Simulation summary

| crystal | space group | case | functional | remark | result |
|---|---|---|---|---|---|
| Ga(H<sub>2</sub>O)<sub>6</sub>³⁺ (aq) | - | octahedrally coordinated, singlet spin state | ωB97M-V/SMD//B3LYP-D4 with no outer waters | - | Ga–O<sub>w</sub> Wiberg bond index (min) 0.40; largest Ga–O(water) Wiberg bond index 0.41 |
| monoclinic HfO<sub>2</sub>(-111) hydroxylated to 2.3 bridged and 2.3 terminal OH groups/nm² | - | C atom (in C7H9Ru; bonded to 3 H and C) of the adsorbed product of the step O-H* + Ru(EtCp)(dmpd) → O-Ru(EtCp)* + Hdmpd (dmpd = 2,4-dimethylpentadienyl), coverage 0.76 × 10¹⁴ cm⁻² | r²SCAN ΔSCF on r²SCAN+rVV10 geometries | not checked against measurements; the product may have lower forms | core-level C 1s binding-energy shift (relative to C bonded to 3 H and C in gaseous Ru(EtCp)(dmpd), 1.52 Å from its heavy neighbour) -0.46 eV; initial-state part of the C 1s shift (relative to C bonded to 3 H and C in gaseous Ru(EtCp)(dmpd), 1.52 Å from its heavy neighbour) 0.53 eV; final-state (screening) part of the C 1s shift (relative to C bonded to 3 H and C in gaseous Ru(EtCp)(dmpd), 1.52 Å from its heavy neighbour) -0.99 eV |
| free-standing (-111) slab of monoclinic (P21/c) ZrO<sub>2</sub> with 5 cation layers | - | bare slab, in-plane cell relaxed, areas from the unrelaxed cell | one-shot HSE06 on r²SCAN+rVV10 orbitals and geometries | not checked against measurements | E<sub>surf</sub> (mean of both faces) 1.01 J/m²; total energy relative to the bulk m-phase (P21/c) 279.7 meV per cation |
| single Pt-for-Co substitution 4.3 Å under the mixed Co–Si termination of CoSi(100) | - | - | BEEF-vdW on rescaled rev-vdW-DF2 geometries | the same calculation in rev-vdW-DF2 missed its lab check on pure metals; the clean slab may be magnetic | E<sub>sub</sub> (Pt from Pt(s), Co to FM Co(s)) 0.67 eV |
| the gas-phase reaction SbH3 → SbH + H2 | - | - | ωB97M(2)//PBE0-D3(BJ) | not checked against measurements | enthalpy change of the reaction at 298 K 106.6 kJ mol⁻¹ |
| anatase TiO<sub>2</sub> with 1 Mg_Ti + 1 Mg_i per 8 f.u. | - | stress-free P1 structure, lowest-energy arrangement identified, parent anatase axes, a ≤ b | r²SCAN+rVV10 | not checked against measurements; includes local shifts around the defects | mean Ti polar displacement ⟨u<sub>a</sub>⟩ 0.023 angstrom; avg. Ti polar shift ∥ b 0.013 angstrom; site-averaged Ti polar displacement δ<sub>c</sub> 0.011 angstrom |
| clean copper (111) surface | - | RuO4 adsorbed on a full inhibitor layer of trichloro(propyl)silane (bound by Si(nPr)Cl3 → SiC3H7Cl2* + Cl*; 2.0 per nm²), supercell area of 1.48 nm² | transition-state theory on rev-vdW-DF2//r²SCAN+rVV10 | not checked against measurements; it binds more strongly between the inhibitors; with estimated vibrations | molecular desorption activation energy from the local Arrhenius slope at 250 °C 0.42 eV; log10(k<sub>des</sub>/s⁻¹) for molecular desorption at 150 °C 10.4; log10(k<sub>des</sub>/s⁻¹) for molecular desorption at 250 °C 11.4; log10(k<sub>des</sub>/s⁻¹) for molecular desorption at 350 °C 12.0 |
| β-Si3N4(0001) with 6.0 NH2 and 6.0 NH per nm² | - | band of the antisymmetric N-H stretch of weakly hydrogen-bonded NH2 bonded to Si (4 modes per cell) at the reacting site after the step N-H* + MoF6 → N-MoF5* + HF, 1.5 nm² cell | PBEsol | not checked against measurements; the product may have lower forms; rough, from few k-points | absolute IR intensity A per cell (E ∥ surface, both directions summed) 410 km/mol |
| amorphous oxide of Ga and Zn in the atomic ratio 1:1 | - | Zn atom (bonded to 4 O; 3.74 Å from the defect) at an O vacancy holding one H (charge +1; as H on metal; the missing O was bonded to 1 Ga and 3 Zn; nearest metals Zn at 1.7 Å, Zn at 1.8 Å, Zn at 2.6 Å, Ga at 3.2 Å and Ga at 3.2 Å) | r2SCAN | not checked against measurements; a learned potential made the glass; includes a lasting rearrangement of the glass; without the cell's charged background, about 0.2 eV higher per unit of positive charge; with the core hole its sign may differ | initial-state Zn 1s core-level shift (CLS) from the mean Zn binding energy in the defect-free film 0.30 eV; initial-state Zn 1s core-level shift (CLS) from the same atom's binding energy in the pristine structure 0.12 eV |
| lone aluminum adatom on Al(110) | - | - | RPBE | the same calculation in r2SCAN+rVV10 missed its lab check on metal adatoms | adatom binding energy relative to the free atom (negative = bound) -3.220 eV |
| NiAl (nickel monoaluminide) | Pm-3m | Mg_Ni at the (112) APB, R = 1/2[11-1] | PBEsol on r²SCAN geometries | not checked against measurements | ΔE<sub>seg</sub> (site adjacent to the fault plane, nearest position, negative = segregation favored) -0.952 eV |
| rock salt Zn0.67Mg0.33O with Ti on 2.08% of the cation sites and compensating vacancies on 2.08% of the cation sites | - | stress-free, one quasi-random Zn30Mg16TiO48 cell | r²SCAN+rVV10 | - | effective coordination of Zn atoms 5.9; mean bond distance of Zn to its bonded neighbours 2.122 angstrom; effective coordination of Mg atoms 5.9; mean bond distance of Mg to its bonded neighbours 2.099 angstrom; effective coordination of Ti atoms 5.9; mean bond distance of Ti to its bonded neighbours 1.976 angstrom |